Simulation summary

* Sn₄SSeTe₂ in #6: GGA-PBEsol (remark: doubtful: it includes the strain energy of another functional's geometry) ΔEf -0.31 eV atom⁻¹
* Sn₂STe in #123: GGA-PBE ΔEf -0.26 eV atom⁻¹